Within rev-vdW-DF2, the band of the Si-O stretch of OH bonded to Al and Si (one mode per cell) at the reacting site after the step O-SiMe3* + AlMe2(OiPr) → O-AlMe(OiPr)* + SiMe4 (earlier: SiMe3(NMe2) binds at O-H and loses NMe2 as HNMe2) on SiO2(101) (α-cristobalite, 4.9 single silanols/nm²) (simulation cell of 1.6 nm²) (remark: such values missed their lab check in r2SCAN+rVV10; the product may have lower forms; less sure, as it couples to atoms that were held) is found to have a harmonic wavenumber of 789 cm-1.
A gain peak (mostly the umbrella of CH3 bonded to N) in the infrared difference spectrum (after less before, reacting groups only, field normal to the surface, 20 cm-1 line width) of the step Ta(NMe2)5 → Ta(NMe2)4* + NMe2* on bare Ru(0001) (1.0 nm² cell) was studied in r2SCAN+rVV10 (remark: not checked against measurements; the product may have lower forms), where its infrared intensity gained (per cell, as that of one line of the same height) equals 4.2 km/mol.
An O atom (bonded to 2 Ga and 2 Zn at 1.88 to 2.37 Å) in gallium zinc oxide (amorphous, 2 Ga per 1 Zn) (undefected host, quenched structure no. 5) was studied in r2SCAN with semicore states (remark: such values missed their lab check; a learned potential made the glass), where its quadrupole coupling C_Q of ¹⁷O equals 5.92 MHz.
Be incorporated on the Al sublattice in Al7BN8 [Cm] (chemically ordered alloy, 4b site, 4 N neighbors, mean bond length 1.90 Å) was studied in G0W0@r2SCAN + r2SCAN relaxation energies (remark: the host's gap may be too narrow; not converged with the cell's size; not checked against measurements), where its transition level above valence band (+2/+1) equals 0.77 eV.
hafnium(III) nitride [Fm-3m] (tensile loading in the [111] direction, uniaxial stress state) was studied in r²SCAN, where its Young's modulus (at small strain) equals 347 GPa.
The reaction Ga(C2H5)3(g) → Ga(C2H5)2* + C2H5* (dissociative adsorption; Ga(C2H5)2 goes to the N atom and C2H5 to the Al atom) at two top atoms that face each other across a trough (bare Al and bare N) on bare AlN(10-10) surface (surface supercell of 1.23 nm²) was studied in HSE06-D3(BJ)//r2SCAN+rVV10 (remark: r2SCAN+rVV10 missed its lab check on barriers; a higher saddle may lie on the way), where its activation barrier (from the adsorbed state) equals 0.56 eV, its transition-state energy (relative to the separated reactants) equals -2.35 eV and its reverse barrier equals 0.29 eV.
interstitial H in amorphous In-Ti oxide (In:Ti = 5:1) (155-atom sample no. 6, Fermi level at the conduction band minimum, against ½H2) was studied in HISS (remark: a learned potential made the glass; the activation energy is too high, to judge by measurements on In-Ga-Zn oxides), where its lowest formation energy plus long-range migration barrier (charge +1) equals 0.56 eV.
Within PBEsol ΔSCF on r2SCAN+rVV10 geometries, a surface Co atom (bonded to 7 Si, and to Sn of the adsorbate; 0.5 Å below the adsorbate-free surface's top heavy atom) beside reacted SnCl4 (split into Cl2Sn (on Co and Si) and 2 × Cl (on Co and Si)) on clean CoSi2(111) with the surface stacking sequence Si/Co/Si (adsorbate coverage of 0.91 per nm²) (remark: its lab check passed, but had no case like this; other products may be lower) is found to have a core-level Co 2p3/2 binding-energy shift (relative to the substrate's own line) of 0.21 eV.
Within HSE, La on Al's site next to Zr on Al's site in α-Al2O3 [R-3c] (charge -1, spin 1, about C1 symmetry, nucleus: Al with 6 O at 1.73 to 2.03 Å, 3.32 Å from the atom with the most spin) is found to have a quadrupole coupling eQVzz/h of ²⁷Al of -11.2 MHz, a field-gradient asymmetry η of 0.20, a net spin on the atom (in its Voronoi cell) of 0.005 electrons, a net s spin on the atom (in its PAW sphere) of 0.003 electrons, a net p spin on the atom (in its PAW sphere) of 0.002 electrons and a net d spin on the atom (in its PAW sphere) of 0.001 electrons.
Within ωB97M-V/SMD//B3LYP-D4, the cleavage of the Si-H bond of SiH2(CH3)-H (a cluster model of hydrogen-rich SiC or SiCO) by HF2⁻ in aqueous solution (plus 3 explicit H2O, etchant conc. 1 M, proceeding associatively) (remark: this method missed its lab check) is found to have a gas-phase electronic part of the Gibbs energy barrier at 25 °C of 22.4 kJ/mol, a continuum solvation part of the Gibbs energy barrier at 25 °C of 7.9 kJ/mol, a zero-point part of the Gibbs energy barrier at 25 °C of 6.8 kJ/mol, a thermal enthalpy part of the Gibbs energy barrier at 25 °C of 1.2 kJ/mol and an entropic (-TΔS) part of the Gibbs energy barrier at 25 °C of 41.7 kJ/mol.
Within ωB97X-D3(BJ), Ta(N(CH3)2)5 + HCOOH → Ta(N(CH3)2)4(HCOO) + HN(CH3)2 (gas phase) is found to have a reaction entropy at 298 K and 1 bar of 9.8 J/(mol K) and a zero-point contribution to the reaction enthalpy of 3.4 kJ/mol.
Si incorporated on the Hf sublattice adjacent to Y incorporated on the Hf sublattice in hafnium(IV) oxide [Pca21] (charge 0, spin 1/2, about C1 symmetry, nucleus: Hf with 7 O at 2.08 to 2.34 Å, 3.38 Å from the atom with the most spin) was studied in r2SCAN on HSE06 geometries (remark: a lower, rearranged state exists; the electron may be partly the host's own), where its net spin on the atom (in its Voronoi cell) equals -0.003 electrons.
An ordered alloy formed by replacing 1 out of every 32 Ge atoms with Si in germanium [Fd-3m] (neutral Ge31Si supercell, space group I-43m, uniaxial tension along [111], all other stress components relaxed) was studied in r²SCAN, where its distance between the Ge-Ge neighbours that the load stretches most (at 0% tensile strain) equals 2.462 Å, its distance between the Ge-Ge neighbours that the load stretches most (at 1% tensile strain) equals 2.478 Å, its distance between the Ge-Ge neighbours that the load stretches most (at 2.5% tensile strain) equals 2.504 Å, its distance between the Ge-Ge neighbours that the load stretches most (at 5% tensile strain) equals 2.549 Å, its distance between the Ge-Ge neighbours that the load stretches most (at 7.5% tensile strain) equals 2.599 Å and its distance between the Ge-Ge neighbours that the load stretches most (at 10% tensile strain) equals 2.655 Å.
An O atom (in C2H7O3Sn; bonded to H and Sn) of the adsorbed product of the step O-Sn(OMe)3* + H2O → O-Sn(OH)(OMe)2* + MeOH (earlier: Sn(OMe)4 monomer binds at O-H and loses OMe as MeOH) on hydroxylated (0001) surface of wurtzite ZnO with 5.6 bridging OH groups per nm² (adsorbate coverage of 0.92 per nm²) was studied in r2SCAN ΔSCF on r2SCAN+rVV10 geometries (remark: its lab check passed, but had no case like this; the slab has an unscreened polarization field; the slab's own field lowers the top's lines by roughly 0.2 eV against the substrate's; the product may have lower forms), where its core-level O 1s binding energy (from the vacuum level of the adsorbate-free surface, calibrated to one measured line) equals 534.94 eV, its core-level O 1s binding-energy shift (relative to the substrate's own line) equals 1.66 eV and its initial-state part of the O 1s shift (relative to the substrate's own line) equals 0.20 eV.
An ordered monolayer of the alcohol C8H18O (R-OH → RO* + ½ H2, R = octyl) on pristine RuAl(110) was studied in optB88-vdW on rev-vdW-DF2 geometries (remark: this kind of calculation missed its lab check; r2SCAN+rVV10's magnetism here may be an artefact), where its packing density with the lowest energy per molecule (out of 3.19, 3.99 and 5.32) equals 3.99 molecules/nm².
C trapped at a vacancy of Ti in CoTi [Pm-3m] (C next to 2 Co and 4 Ti, one Co atom moved from its own site to a site of Ti, including the vacancy's formation, C taken from diamond, removed Ti referred to the pure element) was studied in RPBE on rescaled r2SCAN geometries (remark: not checked against measurements; run without spin, though r2SCAN and PBEsol would make the crystal ferromagnetic; the whole cell distorts, so it may depend much on the cell's size; the whole cell distorts around the lone vacancy, so it may depend much on the cell's size; a site further from the vacancy may bind it more), where its solution energy (without zero-point energy) equals 0.51 eV.
diffusion of the pair of substitutional Cl and a vacancy on Al sites in bulk CsCl-type IrAl was studied in GGA-PBEsol (remark: not checked against measurements), where its migration barrier equals 2.31 eV.
A freestanding 0.37 nm (10-10) film of tantalum disilicide [P6222] (5 atomic layers, symmetric Si termination, as-cut d_12 = 0.66 Å to the subsurface Si layer, T = 300 K, I ∥ [1-210]) was studied in r²SCAN (remark: not checked against measurements), where its ballistic conductance per width equals 2.68 G₀/nm, its ballistic conductance per cross-sectional area equals 0.565 ×10¹⁵ S/m², its ratio to the bulk's ballistic conductance per area equals 1.51 and its ratio to the bulk's conductivity (at the same constant relaxation time) equals 1.59.
Within RPBE on r2SCAN geometries, Zr interstitial in a-Hf41Si11N48 (largest interstitial voids as initial sites, relaxed, arithmetic mean over sites) (remark: not checked against measurements; a learned potential made the glass) is found to have a solution energy (against bulk Zr) of 0.16 eV.
Within HSE06 ΔSCF on r2SCAN geometries, an In atom (neighbours O at 2.05, 2.11, 2.11, 2.11 and 2.25 Å; nearest metal Ga at 2.97 Å; 2.6 Å from the defect) at interstitial H (charge +1; as a hydroxyl; nearest metals Ga at 2.5 Å, In at 2.6 Å, Ga at 2.6 Å, In at 2.6 Å and Ga at 2.7 Å) in indium gallium oxide (amorphous, 1 In per 5 Ga) (remark: not checked against measurements; a learned potential made the glass; without the cell's charged background, about 0.2 eV higher per unit of positive charge) is found to have a core-level In 3d binding-energy shift (relative to its element's mean in the defect-free film) of -0.16 eV.
Within G0W0@ωB97X-D3(BJ)//ωB97X-D3(BJ), gaseous Ru(allyl)2(cod) (name: bis(allyl)(1,5-cyclooctadiene)ruthenium) (remark: not checked against measurements) is found to have a binding energy of occupied level 7 (counted from the highest, with levels of like energy grouped) of 9.5 eV, a binding energy of occupied level 8 (counted from the highest, with levels of like energy grouped) of 10.3 eV, a binding energy of occupied level 9 (counted from the highest, with levels of like energy grouped) of 11.0 eV, a binding energy of occupied level 10 (counted from the highest, with levels of like energy grouped) of 11.3 eV, a binding energy of occupied level 11 (counted from the highest, with levels of like energy grouped) of 12.0 eV and a binding energy of occupied level 12 (counted from the highest, with levels of like energy grouped) of 12.2 eV.
Within RPBE at r2SCAN's lattice, C incorporated on the O sublattice adjacent to Sr incorporated on the Zr sublattice in monoclinic zirconium(IV) oxide [P21/c] (defect charge +2, O site with CN = 3, C1 point symmetry) (remark: the structure may be metastable in r2SCAN) is found to have a mean distance from C to 2 O neighbours (for the defect's C) of 1.320 Å.
The band of the Ga-O stretch of OH bonded to Ga (the lower in wavenumber of 2 such; one mode per cell) at the reacting site before the step O-H* + Si(OEt)4 → O-Si(OEt)3* + EtOH on OH-terminated amorphous InGaZnO4 (6.9 OH nm⁻²) (simulation cell of 1.2 nm²) was studied in r2SCAN+rVV10 (remark: one small patch, and a learned potential made the glass), where its mean length of the stretching bonds equals 1.824 Å and its Cartesian force constant between the bond's two atoms (along the bond) equals 16.5 eV/Å².
The reaction H2(g) + C2H5* → H* + C2H6(g) (exchange with a surface group; the molecule's H atom bonds to the surface group's C atom, and the rest of the molecule stays on the surface) at a surface In atom on otherwise uncovered (10-10) surface of InN (neighbouring N site occupied by H, cell area 1.61 nm²) was studied in HSE06-D3(BJ)//r2SCAN+rVV10 (remark: not checked against measurements), where its activation barrier (from the adsorbed state) equals 1.16 eV, its transition-state energy (relative to the separated reactants) equals 0.98 eV, its reverse barrier (from the adsorbed products) equals 1.21 eV and its overall barrier (largest rise from any state to a later one, desorption included) equals 1.16 eV.
Within PBEsol ΔSCF on r2SCAN+rVV10 geometries, a Si atom (in SiH; bonded to H, and to 4 Ta of the surface) of reacted SiH2I2 (split into SiH (on Ta), H (on Ta) and 2 × I (on Ta)) on clean Ta(110) surface (adsorbate coverage of 0.81 per nm²) (remark: its lab check passed, but had no case like this; other products may be lower) is found to have a core-level Si 2p3/2 binding energy (from the Fermi level, calibrated to one measured line) of 98.50 eV.
Within PBEsol with a finer k-mesh on r2SCAN+rVV10 geometries, a short-circuited Mo(110)/wurtzite Al0.67Sc0.33N(0001)/Mo(110) capacitor (8 cation planes thick, ordered alloy with zigzag chains of the rarer cation, bcc Mo strained to fit the film, single domain, with Mg in place of all the outermost cations at its top interface, polarized away from the top interface) (remark: the same calculation in HSE06 missed its lab check) is found to have an electron barrier (interface that the polarization points away from) of 1.32 eV, an electron barrier (interface that the polarization points toward) of 1.05 eV, a hole barrier (interface that the polarization points away from) of 1.39 eV and a hole barrier (interface that the polarization points toward) of 1.66 eV.
The band of the C-H stretch of CH3 bonded to N (the lower in wavenumber of 2 such; one mode per cell) at the reacting site after the step SiMe3(NMe2) → SiMe3* + NMe2* on clean InAs(110) (simulation cell of 1.6 nm²) was studied in r2SCAN+rVV10 (remark: the product may have lower forms), where its harmonic wavenumber equals 2897 cm-1, its anharmonic wavenumber (Morse estimate) equals 2765 cm-1 and its harmonic wavenumber with D in place of H equals 2087 cm-1.
TS2 for cleavage of the Al–As bond of the AlAs model cluster AlCl2(H2O)-AsH2 by HCl in water (3 further explicit waters, etchant at 1 mol/L, its parts already together, a path on which the metal first binds the new group; at this point: Al-Cl forms) was studied in ωB97M-V/SMD//B3LYP-D4, where its Al-As Wiberg bond order (bond to the leaving group) equals 0.52, its intrinsic atomic orbital charge on the central Al equals 1.02 e, its intrinsic atomic orbital charge on the leaving As equals 0.31 e and its Al-Cl Wiberg bond order (forming bond) equals 0.19.
Within r2SCAN ΔSCF on HSE06 geometries, an O atom (bonded to 3 Hf at 2.06 to 2.11 Å; 3.9 Å from the defect's centre; 2.1 Å into the amorphous HfO2 from the interface) at interstitial H (charge +1; 5.8 Å into the amorphous HfO2 from the interface) in a stack of HfO2 on SiO2 (both amorphous) (remark: atoms' shifts narrowly missed their lab check; one small model of the interface) is found to have a core-level O 1s binding-energy shift (relative to the mean line inside the amorphous HfO2 without the defect) of 0.21 eV.
the transition state of the gas-phase reaction Ru(cyclo[CHCHCHCHN])(EtCp) + Si(OH)3(Si(OH)3) → Ru(Si(OH)3)(EtCp) + Si(OH)3(cyclo[NCHCHCHCH]) (singlet path; second reactant: a molecular model of an oxygen vacancy, which is an Si-Si bond; surface modeled: silica) was studied in ωB97X-D3(BJ) (remark: another of the model's groups binds in the highest saddle, which may lie too low), where its magnitude of the imaginary frequency equals 132 cm-1, its Ru-O distance (additional bond between the two reactants) equals 2.24 Å, its Ru-O Mayer bond order (additional bond between the two reactants) equals 0.44, its Ru-Si distance (additional bond between the two reactants) equals 2.32 Å, its Ru-Si Mayer bond order (additional bond between the two reactants) equals 0.78 and its total Hirshfeld charge on the first reactant's atoms equals 0.17 e.
Within r2SCAN ΔSCF on r2SCAN+rVV10 geometries, an O atom (bonded to Mo, and to Pd of the surface) of intact adsorbed MoO2Cl2 on bare Pd(111) (coverage 0.95 per nm²) (remark: its lab check passed, but had no case like this; at best metastable, as a reacted form is lower) is found to have a core-level O 1s binding energy (from the Fermi level, calibrated to one measured line) of 529.81 eV.
A Ga atom (neighbours O at 1.79, 1.80, 1.88 and 1.90 Å; nearest metal Ga at 3.12 Å; 2.42 Å from the defect) at interstitial H (charge +1; as a hydroxyl; nearest metals Ga at 2.4 Å, Ga at 2.5 Å, Zn at 2.9 Å, In at 3.1 Å and Ga at 3.2 Å) in amorphous mixed oxide of indium, gallium and zinc in the atomic proportions 1:2:1 was studied in r2SCAN ΔSCF (remark: not checked against measurements; a learned potential made the glass; without the cell's charged background, about 0.2 eV higher per unit of positive charge), where its core-level Ga 2p binding-energy shift (relative to its element's mean in the defect-free film) equals 0.35 eV.